Q: What does r²SCAN give for Ga5Sn [Cmmm]?
A: The reflectivity at 450 nm is 91 %, the reflectivity at 550 nm is 90 %, the reflectivity at 633 nm is 89 % and the reflectivity at 650 nm is 88 %.

Q: What does r²SCAN give for InPt3Y2Si4 [No. 115]?
A: The ΔHf is -1.0 eV atom⁻¹.

Q: What does r²SCAN give for Fe4U3Ge4 [No. 71]?
A: The partial DOS of U 6d states at EF per eV and U atom is 0.36, the partial DOS of U 5f states at EF per eV and U atom is 1.41, the partial DOS of Fe 3d states at EF per eV and Fe atom is 0.76, the partial DOS of Ge 4s states at EF per eV and Ge atom is 0.019 and the partial DOS of Ge 4p states at EF per eV and Ge atom is 0.23.

Q: What does r²SCAN with spin–orbit coupling give for MnCdTl2F6 [No. 225]?
A: The MCA constant is -0.035 MJ/m³ and the magnetocrystalline energy is -0.036 meV per magnetic atom.

Q: What does r²SCAN+rVV10 give for the 121Sb Mössbauer spectrum of Ag3SbCl8 [C222]?
A: The Sb Mössbauer isomer shift with respect to InSb is 3.89 mm/s, the eQV_zz(Sb) is 2.48 mm/s, the principal component of the electric field gradient at the antimony site is -5.66 ×10²¹ V/m² and the quadrupole asymmetry parameter for antimony is 0.05.

Q: What does r²SCAN give for V8Ge2C3N3 [No. 164]?
A: The DOS(EF) is 0.51 per eV per atom.

Q: What does r²SCAN give for RhBaKF6 [No. 216]?
A: The energy separation ΔE to the next valence band is 0.00 eV.

Task: estimate the r²SCAN+U result for Mo2TaO8 [No. 8].
Answer: avg. Bader vol. (Ta) 9.4 Å³, avg. Bader vol. (Mo) 11.1 Å³ and avg. Bader vol. (O) 17.3 Å³

Q: What does r²SCAN+rVV10 give for C29H29NO8S2 [No. 1]?
A: The C 2p orbital occupancy per atom is 2.8, the mean energy of the filled carbon 2p states measured from the valence band edge is -4.39 eV, the H 1s orbital occupancy per atom is 0.7, the mean energy of the filled hydrogen 1s states measured from the valence band edge is -5.05 eV, the O 2p orbital occupancy per atom is 4.6 and the mean energy of the filled oxygen 2p states measured from the valence band edge is -3.57 eV.

Task: estimate the r²SCAN result for Cr2RhB2 [Immm].
Answer: volume-normalised absorption cross-section of a small spherical particle in water over 400–700 nm 10 μm²/μm³ and volume-normalised absorption cross-section of a small spherical particle in water over 700–1350 nm 2.8 μm²/μm³

Q: What does r²SCAN give for AlInZnY2 [No. 11]?
A: The minimum zinc–aluminum bond distance d_min is 2.54 Å, the minimum indium–aluminum bond distance d_min is 2.79 Å and the minimum yttrium–zinc bond distance d_min is 2.87 Å.

Task: estimate the r²SCAN+rVV10 result for Cs2CuSb [Cmcm].
Answer: Cs 5p orbital occupancy per atom 6.0, mean energy of the filled cesium 5p states measured from the valence band edge -9.86 eV, Cu 3d orbital occupancy per atom 9.9, mean energy of the filled copper 3d states measured from the valence band edge -1.93 eV, Sb 5s orbital occupancy per atom 1.7 and mean energy of the filled antimony 5s states measured from the valence band edge -8.25 eV